When rhombohedral CdZnSn$_{2}$O$_{6}$ (cadmium zinc tin oxide) in #146 is calculated with HSE06@PBE, the computed band gap E$_{g}$ is 2.9 eV. We ran GGA-PBEsol on rhombohedral RuCo$_{3}$Si$_{4}$ (ruthenium cobalt silicide) in #146 (+3% (10$\bar{1}$0) biaxial strain) and found that its lattice parameter c is 8.031 Å, its ρ is 6.953 g/cm³, its average nearest-neighbor distance is 2.316 Å, its shortest Ru–X distance (X in the first shell) is 2.350 Å, its longest Ru–X distance (X = first-shell neighbor) is 2.869 Å and its ε$_{zz}$ (z normal to the (10$\bar{1}$0) plane) is -2.265 %. When a sheet of TiMo2Se6 is calculated with r²SCAN, the electronic DOS in a window of about ±0.2 eV centered on the Fermi energy is 0.243 states/eV per atom. When trigonal Se$_{4}$Te$_{4}$V$_{3}$W in #156 is calculated with rVV10, the cell volume per atom is 24 Å³/atom.